otherwise clean Si (001)-2×1 surface with +3.0% in-plane lattice strain, reaction SiH2* → SiH* + H* (decomposition of an adsorbed fragment; the group's H moves to a surface Si atom that is two bonds from its site) bridging the two atoms of one dimer (Si and Si), 2.51 nm² supercell
functional: rev-vdW-DF2//r2SCAN+rVV10
remark: not checked against measurements; a bare dimer is flat rather than buckled in some state; on this stretched face a flat dimer may be lower; the path was followed in a higher electronic state
reaction energy: 0.23 eV